According to r2SCAN, InN<sub>5</sub>TiZr<sub>2</sub> (Pnma) has a net magnetic moment μ of 0.00 μB per atom. According to revTPSS, CaCu<sub>4</sub>Mg (F-43m) has a net magnetic moment μ of 0.00 μB per atom.